Formula	Space group	Case	Functional	Remark	Result
wurtzite GaN co-doped with Mg (16.7% of cation sites) and Si (16.7% of cation sites)	-	(0001)-oriented film at 0% biaxial strain, single Ga32Mg8Si8N48 special quasirandom structure	r²SCAN+rVV10	not checked against measurements	longitudinal sound speed along c at open circuit 8.45 km/s
amorphous In-Ga-Zn oxide (In:Ga:Zn = 4:2:3)	-	In atom (with a share of the trapped electrons; neighbours O at 2.09, 2.27 and 2.37 Å; nearest metal Zn at 2.74 Å; 2.63 Å from the defect) at interstitial H (charge -1; as a hydroxyl; nearest metals Zn at 2.5 Å, Zn at 2.5 Å, In at 2.6 Å, In at 2.9 Å and In at 3.0 Å)	r²SCAN ΔSCF	not checked against measurements; a learned potential made the glass; it may ionize in a larger cell; metals trap two of the electrons, and in HSE06 such forms are almost never as stable as charge +1; without the cell's charged background, about 0.2 eV higher per unit of positive charge	core-level In 3d binding-energy shift (relative to its element's mean in the defect-free film) -0.41 eV
CH3CH2OH* → CH2CH2OH* + H* on Mo(110) precovered with 5.3 Br/nm²	-	slab cell with a surface area of 1.12 nm²	optB88-vdW//rev-vdW-DF2	not checked against measurements; the layer rearranges into a higher form than its reference, and a lower one may exist	reaction energy (each species adsorbed separately) 0.08 eV
aqueous [Cu(CH2N5)(OH)]⁻	-	linear, singlet, ligand bound by 1 ring N; ligand, in any protonation state: 5-aminotetrazolate	ωB97M-V/SMD//B3LYP-D4 with no outer waters	-	intrinsic atomic orbital charge on Cu 0.66 e; intrinsic atomic orbital charge on the 5-aminotetrazolate ligand -0.83 e; intrinsic atomic orbital charge on the hydroxide ligand -0.82 e; intrinsic atomic orbital charge on the most positive H 0.369 e
a-InGaZnO (In:Ga:Zn = 2:2:1)	-	O atom (bonded to 2 In and 1 Ga; to 1 In and 2 Ga without the defect; 3.38 Å from the defect) at interstitial H (charge -1; as H on metal; nearest metals Zn at 1.6 Å, In at 2.1 Å, Ga at 2.7 Å, In at 2.8 Å and In at 3.3 Å)	DFT-r2SCAN	such values missed their lab check; a learned potential made the glass; usually not the lowest form at this charge; includes a lasting rearrangement of the glass	quadrupole coupling C_Q of ¹⁷O -4.34 MHz; field-gradient asymmetry η 0.38
unpassivated GaAs(110) surface	-	etch step HCl(g) → Cl (on 1 Ga) + H (on 1 As) (HCl splitting its H-Cl bond, starting over Ga and As), A_cell = 1.35 nm²	r²SCAN+rVV10	not checked against measurements	adsorption energy before reaction (negative if bound) -0.33 eV; reaction energy (from the separated reactants to the product) -1.30 eV
Os	P6_3/mmc	free-standing 0.43 nm thick (0001) film, conduction along [11-20] at 300 K, 2 atomic planes thick	PBEsol on rescaled r²SCAN geometries	not checked against measurements	ballistic conductance per width (Fermi level shifted by -0.2 eV) 7.91 G₀/nm; ballistic conductance per width (Fermi level shifted by -0.1 eV) 8.05 G₀/nm; ballistic conductance per width (Fermi level shifted by +0.1 eV) 9.93 G₀/nm; ballistic conductance per width (Fermi level shifted by +0.2 eV) 10.5 G₀/nm
amorphous In-Zn oxide (In:Zn = 1:1)	-	O atom (bonded to 3 In and 1 Zn; 1.74 Å from the defect) at interstitial H (charge -1; as a hydroxyl; nearest metals In at 2.6 Å, In at 2.6 Å, Zn at 2.7 Å, In at 2.7 Å and In at 2.9 Å)	HSE06 on r²SCAN geometries	such values missed their lab check; a learned potential made the glass; it may ionize in a larger cell; metals trap two of the electrons, and in HSE06 such forms are almost never as stable as charge +1; the sign means little, as η is near 1	quadrupole coupling C_Q of ¹⁷O 2.68 MHz
MgO	Fm-3m	Y on Mg's site, charge +1	DFT-r2SCAN	such values missed their lab check, which had only other elements; the frozen core may make Mg's shifts 10 to 20% too large	initial-state Mg 2p binding-energy shift from the perfect crystal (mean over 9 atoms 3.1 Å from the defect's centre) 0.52 eV
gaseous OiPr	-	name: isopropoxyl radical	B2GP-PLYP-D3(BJ)//ωB97X-D3(BJ)	not checked against measurements	vertical ionization energy 10.08 eV; adiabatic ionization energy (the cation is rearranged) 5.59 eV; vertical electron affinity 1.55 eV; anion vertical detachment energy 1.92 eV
amorphous gallium zinc oxide with an atomic Ga:Zn ratio of 5:1	-	O atom (bonded to 3 Ga; to 2 Ga without the defect; 2.97 Å from the defect) at an O vacancy (charge 0; the missing O was bonded to 3 Ga; nearest metals Ga at 1.4 Å, Ga at 1.5 Å, Ga at 2.1 Å, Ga at 3.2 Å and Ga at 3.3 Å)	LAK on r²SCAN geometries	such values missed their lab check; a learned potential made the glass	quadrupole coupling C_Q of ¹⁷O 5.75 MHz
ion-pair process e⁻ + InH3(PH3) → [InH3]⁻ + [PH3]⁺ + e⁻ (gas phase)	-	-	r²SCAN-D4//ωB97X-D3(BJ)	not checked against measurements	thermochemical threshold energy at 0 K 9.45 eV
adsorbate-free Si(100) with buckled Si-Si dimers in a p(2×2) arrangement	-	surface Si atom (bonded to 3 Si, and to Cl of the adsorbate; 0.4 Å below the adsorbate-free surface's top heavy atom) beside intact adsorbed AlMe2Cl, adsorbate coverage of 0.85 per nm²	r²SCAN+rVV10	partly dissociated, with a bond stretched by over 18%; at best metastable, as a reacted form is lower	shortest bond length Si-Si 2.35 Å; longest bond length Si-Si 2.40 Å; bond length Si-Cl (to the adsorbate) 2.20 Å
solid C8H18Br4Si2 (SMILES CC(C)(C)[Si](Br)(Br)[Si](Br)(Br)C(C)(C)C)	-	P-1 molecular crystal with 1 formula unit in the primitive unit cell	r²SCAN+rVV10//rev-vdW-DF2	the same calculation in rev-vdW-DF2 missed its lab check on differences between like compounds	static sublimation energy (no vibrations) 106.1 kJ/mol; sublimation enthalpy at 298 K 102.2 kJ/mol
w-AlN:B with B at 16.7% of cation sites	-	(0001) film, equibiaxial strain -1%, one SQS realization (Al40B8N48), single polarization domain	r²SCAN+rVV10	not checked against measurements	elastic constant C11 463 GPa; elastic constant C12 164 GPa; elastic constant C13 122 GPa; elastic constant C33 417 GPa; elastic constant C44 130 GPa
clean Si(001)-2x1 with its in-plane lattice constant changed by −1.5%	-	reaction As (second layer) + Si (top layer) → As (top layer) + Si (second layer) (direct exchange between the top two layers; the two bonded atoms swap places directly, with no adatom or vacancy to help), in-plane supercell area 2.29 nm²	r²SCAN+rVV10	not checked against measurements	activation barrier 1.07 eV; reverse barrier 2.12 eV
a-InGaZnO (In:Ga:Zn = 3:1:1)	-	In atom (bonded to 7 O; 2.36 Å from the defect) at interstitial H (charge -1; as a hydroxyl; nearest metals In at 2.4 Å, In at 2.5 Å, In at 2.9 Å, Ga at 2.9 Å and Ga at 3.3 Å)	DFT-r2SCAN	such values missed their lab check, which had only other elements; a learned potential made the glass; metals trap two of the electrons, and in HSE06 such forms are almost never as stable as charge +1; the sign means little, as η is near 1	quadrupole coupling C_Q of ¹¹⁵In -264 MHz; field-gradient asymmetry η 0.93
β-Si3N4	-	vacancy on the Si sublattice (VSi), total magnetic moment 2 μB for q = 0 and 1 μB for q = -1	DFT-HSE06	a real capture probably passes through an excited state; such barriers missed their lab check, and real ones can be far lower	Marcus capture barrier (hole capture at charge -1) 0.05 eV
wurtzite AlN co-doped with Mg (25% of cation sites) and Ta (12.5% of cation sites)	-	(0001)-oriented film at -3% biaxial strain, single Al30Mg12Ta6N48 special quasirandom structure	r²SCAN+rVV10	the same calculation in HSE06 missed its lab check	theoretical band gap (counting any defect levels) 1.71 eV
AlN(10-10) with one NH2 adsorbed at each top-layer Al site and one H at each top-layer N site	-	N atom (in CH5AlN; bonded to 2 H and Al; accepting 2 H bonds from N, donating an H bond to N) of the adsorbed product of the step N-AlMe2* + NH3 → N-AlMe(NH2)* + CH4 (earlier: AlMe3 monomer binds at N-H and loses Me as CH4), adsorbate coverage of 1.08 per nm²	PBEsol ΔSCF on r²SCAN+rVV10 geometries	its lab check passed, but had no case like this; the product may have lower forms	core-level N 1s binding energy (from the vacuum level of the adsorbate-free surface, calibrated to one measured line) 401.74 eV; core-level N 1s binding-energy shift (relative to the substrate's own line) 0.80 eV
gas-phase reaction Se(nPr)2 → SeH(nPr) + propene	-	-	r²SCAN-D4//PBE0-D3(BJ)	not checked against measurements	reaction enthalpy at 298 K 83.9 kJ/mol
N in place of one Ru atom in the top plane of the Ru(0001) surface	-	N relaxes off the site	BEEF-vdW on rescaled rev-vdW-DF2 geometries	the same calculation in rev-vdW-DF2 missed its lab check on pure metals; metastable, as the impurity lies lower away from the site	substitution energy (N taken from gaseous NH3 minus 3/2 H2, Ru returned to solid Ru) 1.68 eV; segregation energy (from the like site 4.2 Å deep, negative if this site is favored) -2.52 eV
polar orthorhombic (Pca21) ZrO2 with Si on 12.5% of the cation sites, with the dopants filling adjacent cation planes in turn, normal to the polar phase's a axis	-	stress-free, Zr28Si4O64 cell, single domain, axis 1 the long one and 3 along the polarization as counted from fluorite	DFT-r2SCAN	not checked against measurements	piezoelectric constant e31 -0.97 C/m²; piezoelectric constant e32 -1.53 C/m²; piezoelectric constant e15 -0.09 C/m²; piezoelectric constant e24 0.95 C/m²
NaTl-type LiZn	Fd-3m	-	DFT-PBEsol	not checked against measurements	product ρλ of resistivity and mean free path (constant mean free path) 8.37 ×10⁻¹⁶ Ω m²
the gas-phase dissociative ionization e⁻ + PH2(NHMe) → PH(NHMe) + H⁺ + 2 e⁻	-	-	r²SCAN-D4//ωB97X-D3(BJ)	not checked against measurements	thermochemical threshold energy at 0 K 16.65 eV
aqueous cleavage of the Si-N bond of Si(NH2)2(OH)-NHSiH3 (a cluster model of silicon nitride) by acetic acid	-	3 added explicit waters, c(etchant) = 1 mol/L, along the associative path	LC-ωPBE-D3(BJ)/SMD//B3LYP-D4	this method missed its lab check; the change with temperature is unreliable; probably overstates the barrier, as another protonated group would leave first; ωB97M-V's Si-N barriers are far below those from measured etch rates	log10 of the Eyring rate per bond in s⁻¹ (80 °C, 1 mol/L of etchant) 4.6
m-HfO2(-111) fluorinated to 18.3 F per nm²	-	ligand transfer F* + Hhfac → hfac* + HF, which hands hfac to a top Hf atom (originally bonded to 5 F and 3 O), 1.31 nm² slab cell	HSE06-D3(BJ)//r²SCAN+rVV10	r2SCAN+rVV10 missed its lab check on barriers; the barrier may be largely the molecule's release from another site; the starting site has a lower form; the surface is metastable, as it has a lower form	activation barrier (from the adsorbed state) 1.23 eV; transition-state energy (relative to the separated reactants) 0.44 eV; reverse barrier (from an intermediate) 1.13 eV
gaseous FeCpEt(CO)	-	name: carbonyl(cyclopentadienyl)(ethyl)iron	ωB97M-V//ωB97X-D3(BJ)	not checked against measurements; the double hybrid and the other functionals disagree; a ground state's spin is unsure	adiabatic electron affinity (the anion is rearranged) 0.97 eV
SiCl2 on the silicon-terminated (021) surface of C49-phase TiSi2 (lattice parameters a < c < b)	-	-	rev-vdW-DF2	-	zero-point energy change on adsorption 0.05 eV; net Bader charge on the adsorbate -0.19 e; work function change on adsorption (one adsorbate per 1.36 nm²) 0.17 eV; highest harmonic wavenumber of the adsorbate 490 cm-1
RuAl	Pm-3m	free-standing 0.84 nm thick (110) film, conduction along [1-10] at 300 K, 4 atomic planes thick	PBEsol on rescaled r²SCAN geometries	not checked against measurements; functionals differ widely on its moments	ballistic conductance per width (Fermi level shifted by -0.2 eV) 10.3 G₀/nm; ballistic conductance per width (Fermi level shifted by -0.1 eV) 9.63 G₀/nm; ballistic conductance per width (Fermi level shifted by +0.1 eV) 8.68 G₀/nm; ballistic conductance per width (Fermi level shifted by +0.2 eV) 7.72 G₀/nm
tetragonal BaTiO3	P4mm	Co dopant on a Ba site (CoBa)	DD-RSH-CAM	the perfect host is probably unstable at 0 K	distance from the Co atom to its nearest neighbour, O (charge -1) 2.02 Å; displacement of the Co atom from the lattice site (charge -1) 1.14 Å
polar orthorhombic Hf0.75Zr0.25O2 (space group 29) with cation-site Ba at 3.12% and compensating O vacancies on 1.56% of the O sublattice	-	zero external stress, random alloy modelled by one Hf23Zr8BaO63 SQS	r²SCAN+rVV10	-	volume per cation site 33.62 Å³; mean polar displacement of the anions from their fluorite sites 0.291 Å